First-principles data

Formula & Symmetry & System & Theory & Remark & Result \\
\hline
WSeTe & P6$_{3}$mc & atomically thin sheet, 3 monolayers & r2SCAN+rVV10 & doubtful: the gap is so narrow that the bands may be crossed or inverted & theoretical energy gap 0.07 eV \\
ScAgGe & P$\bar{6}$2m & (10$\bar{1}$0) surface, thickness t = 9.8 Å & r²SCAN & - & electronic density of states near the Fermi level (within about 0.2 eV) 0.472 states/eV per atom \\
3R-MoSSe & R3m & atomically thin sheet, 3 monolayers & r²SCAN & doubtful & ionisation energy 5.97 eV \\
cuprite-type Au$_{2}$O & - & neutral gold self-interstitial ($\mathrm{Au_{i}}$), supercell of 24 atoms, under gold-rich conditions & optB88-vdW & - & E$_{f}$ 1.44 eV \\
Rb2ClBr & P4/mmm & (110) surface, 8.7 Å film & r²SCAN & - & ionisation energy 5.62 eV \\
SrCa3Pd4In2 & P1 & - & r²SCAN & - & crystallographic density D$_{x}$ 6.037 g/cm^3; mean nearest-neighbor separation 2.867 Å; a-axis length 5.828 Å; b-axis length 5.868 Å; cell parameter along the c axis 8.221 Å; avg. distance from Sr to its 15 NNs 3.467 Å \\
Li$_{2}$ZrTeO$_{6}$ & R3 & neutral tellurium vacancy defect ($\mathrm{v_{Te}}$), 40-atom supercell, referenced to the pure elements & GGA-PBE & - & E$_{f}$ 13.10 eV \\
zhangpeishanite (BaFCl) & - & (100) surface, thickness t = 8.9 Å & HSE06@PBE & - & electron affinity (EA) 1.06 eV \\
YPbPS & P4/mmm & - & GGA-PBE & - & theoretical energy gap 0.00 eV \\
Ge3SSeTe & Cm & (010)-oriented surface, 4.0 Å thick film & MACE-MPA-0 (machine-learned potential) & - & surface energy γ 0.20 J/m² \\
ScAlO$_{3}$ & R3c & (11$\bar{2}$0) surface, thickness t = 7.6 Å & GGA-PBEsol & - & ionisation energy 6.59 eV \\
InGaNAs & R3m & - & GGA-PBE & - & lowest ω$_{opt}$(Γ) (< 0 if imaginary) 71.83 1/cm \\
Zr$_{2}$Ti$_{2}$CrN$_{5}$ & Immm & (010) surface, thickness t = 6.5 Å & r²SCAN & - & net spin moment 0.33 μB/atom \\
Fe$_{4}$Co$_{3}$NiAl$_{8}$ & Pm$\bar{3}$m & - & EAM (force field) & - & B$_{0}$ 115 GPa \\
L11 PtCu & R-3m & (11-20) surface, 5.5 Å film & EAM (force field) & - & surface energy γ 2.60 J/m² \\
beta-Sn$_{3}$N$_{4}$ & - & - & GGA-PBE & - & volume per atom 17.0 Å^3/atom \\
InSbSTe$_{2}$ & R3m & - & r2SCAN+D3(BJ) & - & theoretical largest energy gap near the Fermi level 0.511 eV; theoretical gap between the highest occupied and lowest unoccupied levels 0.511 eV \\
CdZn$_{2}$O$_{3}$ & Imm2 & indium replacing zinc ($\mathrm{In_{Zn}}$), 1-in-10 replacement & GGA-PBEsol & - & ΔE$_{sub}$ 0.07 eV \\
Ru$_{2}$Al$_{3}$ & I4/mmm & - & GGA-PBE & - & electronic density of states near the Fermi level (within about 0.4 eV) 0.318 states/eV per atom \\
IrWO5 & Amm2 & neutral O vacancy (next to 2 Ir and 1 W), 28-atom cell & r²SCAN & - & electronic density of states near the Fermi level (within about 0.4 eV) 0.284 states/eV per atom \\
Li$_{4}$Au$_{2}$SiSn & R3m & neutral gold vacancy defect ($\mathrm{v_{Au}}$) (11-fold site), 32-atom supercell, referenced to the pure elements & AM05 & doubtful: it includes the strain energy of another functional's geometry & E$_{f}$ 1.75 eV \\
TiS2 & I-42d & (110) surface, 9.6 Å film & GGA-PBEsol & doubtful: the cells may differ in a second way, such as a distortion that only some of them made, so their differences needn't come from the stated change & ionisation energy 6.46 eV \\
Ca$_{2}$N & R$\bar{3}$m & (11$\bar{2}$0) surface, thickness t = 3.6 Å & CHGNet 0.3.0 (machine-learned potential) & - & surface energy γ 0.42 J/m² \\
ordered GaP$_{0.5}$As$_{0.5}$ & P3m1 & - & PET-MAD-S 1.6 (machine-learned potential) & - & volume per atom 21.5 Å^3/atom \\